orthorhombic BaCu2P4 in No. 70, electrons as charge carriers / r2SCAN + SOC (remark: The undoped crystal's own electrons and holes change the coefficient by 10 μV/K or more up to 10²¹ per cm³ at 300 K, up to 10²¹ at 600 K and up to 10²¹ at 900 K, and the second set's often at heavier doping and lower temperature too. Those values, of which some even have their sign reversed, hang on the overlap, and on giving electrons and holes the same relaxation time. r2SCAN can close a real gap. HSE06 gives these bands no gap) / Seebeck coefficient at 600 K (doping 1e+18 per cm³) 1 μV/K / Seebeck coefficient at 600 K (doping 1e+19 per cm³) 0 μV/K / Seebeck coefficient at 600 K (doping 1e+20 per cm³) -4 μV/K / Seebeck coefficient at 600 K (doping 1e+21 per cm³) -24 μV/K
tetragonal BaMg2Hf2O7 in No. 139, electrons as charge carriers / r2SCAN + SOC / Seebeck coefficient at 600 K (doping 1e+18 per cm³) -620 μV/K / Seebeck coefficient at 600 K (doping 1e+19 per cm³) -422 μV/K / Seebeck coefficient at 600 K (doping 1e+20 per cm³) -230 μV/K / Seebeck coefficient at 600 K (doping 1e+21 per cm³) -87 μV/K
orthorhombic CaSn2Se3 in No. 71, electrons as charge carriers / r2SCAN + SOC (remark: The undoped crystal's own electrons and holes change the coefficient by 10 μV/K or more up to 10¹⁸ per cm³ at 600 K and up to 10¹⁹ at 900 K, and the second set's often at heavier doping and lower temperature too. Those values hang on the gap, and on giving electrons and holes the same relaxation time. r2SCAN usually makes a gap too narrow. HSE06 gives these bands a gap of 0.72 eV) / Seebeck coefficient at 600 K (doping 1e+18 per cm³) -534 μV/K / Seebeck coefficient at 600 K (doping 1e+19 per cm³) -356 μV/K / Seebeck coefficient at 600 K (doping 1e+20 per cm³) -186 μV/K / Seebeck coefficient at 600 K (doping 1e+21 per cm³) -63 μV/K
Cs2SiS3 in C2/m, holes / r2SCAN + SOC (remark: The holes are so heavy that they may hop rather than move in bands, which the calculation assumes) / Seebeck coefficient at 600 K (doping 1e+18 per cm³) 774 μV/K / Seebeck coefficient at 600 K (doping 1e+19 per cm³) 576 μV/K / Seebeck coefficient at 600 K (doping 1e+20 per cm³) 377 μV/K / Seebeck coefficient at 600 K (doping 1e+21 per cm³) 178 μV/K
SrZrSi3O9 in P-6c2, electrons / r2SCAN + SOC / Seebeck coefficient at 600 K (doping 1e+18 per cm³) -632 μV/K / Seebeck coefficient at 600 K (doping 1e+19 per cm³) -436 μV/K / Seebeck coefficient at 600 K (doping 1e+20 per cm³) -257 μV/K / Seebeck coefficient at 600 K (doping 1e+21 per cm³) -145 μV/K
Zr3AlC2 MAX phase, free holes / r2SCAN + SOC (remark: The undoped crystal's own electrons and holes change the coefficient by 10 μV/K or more up to 10²¹ per cm³ at 300 K, up to 10²¹ at 600 K and up to 10²¹ at 900 K, and the second set's often at heavier doping and lower temperature too. Those values hang on the overlap, and on giving electrons and holes the same relaxation time. r2SCAN can close a real gap. HSE06 gives these bands no gap) / Seebeck coefficient at 600 K (doping 1e+18 per cm³) 13 μV/K / Seebeck coefficient at 600 K (doping 1e+19 per cm³) 13 μV/K / Seebeck coefficient at 600 K (doping 1e+20 per cm³) 13 μV/K / Seebeck coefficient at 600 K (doping 1e+21 per cm³) 14 μV/K
chalcostibite copper antimony disulfide, electrons as charge carriers / HSE06 + SOC / Seebeck coefficient at 600 K (doping 1e+18 per cm³) -702 μV/K / Seebeck coefficient at 600 K (doping 1e+19 per cm³) -504 μV/K / Seebeck coefficient at 600 K (doping 1e+20 per cm³) -308 μV/K / Seebeck coefficient at 600 K (doping 1e+21 per cm³) -125 μV/K
tetragonal Sr6N2Te3 in No. 139, free holes / HSE06 + SOC / Seebeck coefficient at 600 K (doping 1e+18 per cm³) 701 μV/K / Seebeck coefficient at 600 K (doping 1e+19 per cm³) 503 μV/K / Seebeck coefficient at 600 K (doping 1e+20 per cm³) 310 μV/K / Seebeck coefficient at 600 K (doping 1e+21 per cm³) 142 μV/K
monoclinic BS2F3 in No. 15, free holes / HSE06 + SOC / Seebeck coefficient at 600 K (doping 1e+18 per cm³) 751 μV/K / Seebeck coefficient at 600 K (doping 1e+19 per cm³) 553 μV/K / Seebeck coefficient at 600 K (doping 1e+20 per cm³) 355 μV/K / Seebeck coefficient at 600 K (doping 1e+21 per cm³) 162 μV/K
tetragonal Sr4Zr3O10 in No. 139, electrons as charge carriers / r2SCAN + SOC / Seebeck coefficient at 600 K (doping 1e+18 per cm³) -561 μV/K / Seebeck coefficient at 600 K (doping 1e+19 per cm³) -363 μV/K / Seebeck coefficient at 600 K (doping 1e+20 per cm³) -173 μV/K / Seebeck coefficient at 600 K (doping 1e+21 per cm³) -62 μV/K
BaAl2Ti2O8 in P-3, holes / r2SCAN + SOC / Seebeck coefficient at 600 K (doping 1e+18 per cm³) 850 μV/K / Seebeck coefficient at 600 K (doping 1e+19 per cm³) 652 μV/K / Seebeck coefficient at 600 K (doping 1e+20 per cm³) 453 μV/K / Seebeck coefficient at 600 K (doping 1e+21 per cm³) 256 μV/K
orthorhombic MgScO(BO3) in No. 62, electrons as charge carriers / r2SCAN + SOC / Seebeck coefficient at 600 K (doping 1e+18 per cm³) -714 μV/K / Seebeck coefficient at 600 K (doping 1e+19 per cm³) -516 μV/K / Seebeck coefficient at 600 K (doping 1e+20 per cm³) -318 μV/K / Seebeck coefficient at 600 K (doping 1e+21 per cm³) -122 μV/K
AuO in C2/c, holes / r2SCAN + SOC (remark: The undoped crystal's own electrons and holes change the coefficient by 10 μV/K or more up to 10²⁰ per cm³ at 300 K, up to 10²¹ at 600 K and up to 10²¹ at 900 K, and the second set's often at heavier doping and lower temperature too. Those values, of which some even have their sign reversed, hang on the overlap, and on giving electrons and holes the same relaxation time. r2SCAN can close a real gap. HSE06 gives these bands a gap of 0.08 eV) / Seebeck coefficient at 600 K (doping 1e+18 per cm³) -4 μV/K / Seebeck coefficient at 600 K (doping 1e+19 per cm³) -4 μV/K / Seebeck coefficient at 600 K (doping 1e+20 per cm³) 1 μV/K / Seebeck coefficient at 600 K (doping 1e+21 per cm³) 42 μV/K
SrNiO3 in P63mc, holes / r2SCAN+U + SOC / Seebeck coefficient at 600 K (doping 1e+18 per cm³) 667 μV/K / Seebeck coefficient at 600 K (doping 1e+19 per cm³) 469 μV/K / Seebeck coefficient at 600 K (doping 1e+20 per cm³) 274 μV/K / Seebeck coefficient at 600 K (doping 1e+21 per cm³) 109 μV/K
trigonal Ba3P6O6N8 in No. 147, electrons as charge carriers / HSE06 + SOC / Seebeck coefficient at 600 K (doping 1e+18 per cm³) -704 μV/K / Seebeck coefficient at 600 K (doping 1e+19 per cm³) -506 μV/K / Seebeck coefficient at 600 K (doping 1e+20 per cm³) -310 μV/K / Seebeck coefficient at 600 K (doping 1e+21 per cm³) -124 μV/K
cubic BaZrO3 in Pm-3m, holes / HSE06 + SOC / Seebeck coefficient at 600 K (doping 1e+18 per cm³) 811 μV/K / Seebeck coefficient at 600 K (doping 1e+19 per cm³) 613 μV/K / Seebeck coefficient at 600 K (doping 1e+20 per cm³) 415 μV/K / Seebeck coefficient at 600 K (doping 1e+21 per cm³) 219 μV/K
triclinic C18H26K2N2O4S4 in No. 2, electrons as charge carriers / r2SCAN + SOC / Seebeck coefficient at 600 K (doping 1e+18 per cm³) -730 μV/K / Seebeck coefficient at 600 K (doping 1e+19 per cm³) -532 μV/K / Seebeck coefficient at 600 K (doping 1e+20 per cm³) -333 μV/K / Seebeck coefficient at 600 K (doping 1e+21 per cm³) -130 μV/K
hexagonal YMgIn in No. 189, electrons as charge carriers / HSE06 + SOC / Seebeck coefficient at 600 K (doping 1e+18 per cm³) -19 μV/K / Seebeck coefficient at 600 K (doping 1e+19 per cm³) -19 μV/K / Seebeck coefficient at 600 K (doping 1e+20 per cm³) -21 μV/K / Seebeck coefficient at 600 K (doping 1e+21 per cm³) -31 μV/K
double perovskite Cs2NaScF6, free holes / r2SCAN + SOC (remark: The holes are so heavy that they may hop rather than move in bands, which the calculation assumes) / Seebeck coefficient at 600 K (doping 1e+18 per cm³) 912 μV/K / Seebeck coefficient at 600 K (doping 1e+19 per cm³) 714 μV/K / Seebeck coefficient at 600 K (doping 1e+20 per cm³) 516 μV/K / Seebeck coefficient at 600 K (doping 1e+21 per cm³) 319 μV/K
α-BaZr(PO4)2 in No. 12, free holes / r2SCAN + SOC / Seebeck coefficient at 600 K (doping 1e+18 per cm³) 791 μV/K / Seebeck coefficient at 600 K (doping 1e+19 per cm³) 592 μV/K / Seebeck coefficient at 600 K (doping 1e+20 per cm³) 394 μV/K / Seebeck coefficient at 600 K (doping 1e+21 per cm³) 199 μV/K
hexagonal IrAl3 in No. 194, free holes / HSE06 + SOC / Seebeck coefficient at 600 K (doping 1e+18 per cm³) -7 μV/K / Seebeck coefficient at 600 K (doping 1e+19 per cm³) -7 μV/K / Seebeck coefficient at 600 K (doping 1e+20 per cm³) -7 μV/K / Seebeck coefficient at 600 K (doping 1e+21 per cm³) -6 μV/K
monoclinic Sr2CaSnSe4 in No. 10, free holes / r2SCAN + SOC / Seebeck coefficient at 600 K (doping 1e+18 per cm³) 625 μV/K / Seebeck coefficient at 600 K (doping 1e+19 per cm³) 429 μV/K / Seebeck coefficient at 600 K (doping 1e+20 per cm³) 249 μV/K / Seebeck coefficient at 600 K (doping 1e+21 per cm³) 117 μV/K
orthorhombic strontium metavanadate (SrV2O6) in No. 21, free holes / r2SCAN + SOC (remark: The holes are so heavy that they may hop rather than move in bands, which the calculation assumes) / Seebeck coefficient at 600 K (doping 1e+18 per cm³) 790 μV/K / Seebeck coefficient at 600 K (doping 1e+19 per cm³) 591 μV/K / Seebeck coefficient at 600 K (doping 1e+20 per cm³) 393 μV/K / Seebeck coefficient at 600 K (doping 1e+21 per cm³) 199 μV/K
orthorhombic barium indate (Ba2In2O5) in No. 46, electrons as charge carriers / r2SCAN + SOC / Seebeck coefficient at 600 K (doping 1e+18 per cm³) -421 μV/K / Seebeck coefficient at 600 K (doping 1e+19 per cm³) -230 μV/K / Seebeck coefficient at 600 K (doping 1e+20 per cm³) -80 μV/K